DFT-PBEsol gives Ta$_{2}$CuPdAl$_{2}$ in C2/m an enthalpy of formation of -0.38 eV/atom.

r2SCAN+SOC predicts that Zr$_{3}$Ga in Pmmn has an enthalpy of formation of -0.31 eV/atom.

Experimentally, In2O3 (R-3c) has a formation enthalpy of -925.92 kJ/mol (α, 298 K). DFT (LDA) gives corundum-type indium(III) oxide (remark: doubtful: it includes the strain energy of another functional's geometry) an enthalpy of formation of -1.88 eV/atom.

DFT-HSE06 gives Fe$_{3}$GaSn$_{2}$ in P6/mmm an enthalpy of formation of 0.00 eV/atom.